At the DFT-r2SCAN level, monoclinic Zr₂TiIn (space group C2/m, No. 12) shows a formation enthalpy of -0.22 eV atom⁻¹.